Calculated properties

| compound | space group | theory | result |
|---|---|---|---|
| LaNiN3 | C2/m | r2SCAN | bulk modulus 69 GPa |
| CaGa2Br8 | C2/m | r2SCAN+rVV10 | mean Bader basin volume (Ca) 13.9 Å³; mean Bader basin volume (Ga) 12.6 Å³; mean Bader basin volume (Br) 39.7 Å³ |